DFT results

crystal & symmetry & case & functional & remark & top zone-centre optical mode [1/cm] \\
\hline
Zr$_{3}$Cu$_{2}$ & I4/mmm & - & r²SCAN & without LO-TO splitting & 225 \\
NaIrTe2 & P63/mmc & +0.75% biaxial strain in the (0001) plane & PBEsol & without LO-TO splitting & 182 \\
Nb$_{5}$Mo$_{3}$ & P4/mmm & +1% biaxial strain in the (100) plane & r²SCAN & without LO-TO splitting & 245 \\
MgRhZn & Amm2 & +1% biaxial strain in the (100) plane & PET-OMAD-S (machine-learned potential) & without LO-TO splitting & 328 \\